Calculated properties

We ran vdW-DF-C09 on the ZnSiAsBi (11-20) surface [R3m] (8.3 Å film) (remark: doubtful: it includes the strain energy of another functional's geometry) and found that its E_surf is 0.71 J/m^2.